First-principles data

BLYP predicts that NbAlF5 in C2/m (remark: doubtful: the average over energy may be far from the value at the Fermi level itself, and can even change the other way) has an average DOS within approximately ±0.4 eV of the Fermi level of 0.817 states/eV per atom. r2SCAN+rVV10 gives a neutral vacancy on the Na sublattice in NaFe2BiO6 in R3 (40-atom supercell) a total magnetic moment per cell of 31 μ_B and a highest spin magnetic moment among all atomic sites of 3.396 μ_B. PBEsol predicts that In substituting for Al (next to 12 Al) in Cu2Al5 in R-3m (1 in 35) has a substitution energy of 0.77 eV. PET-OMat-S (machine-learned potential) gives an As atom occupying a S lattice site (site 2 of 3) in NbW3S3Se5 in Pm (1 out of 6) (remark: doubtful: it includes the strain energy of another functional's geometry) a substitution energy of 1.51 eV.